Calculated properties

formula, space group, functional, V/N [Å^3/atom]
tetragonal Co2PdZn2, #129, r²SCAN, 12.7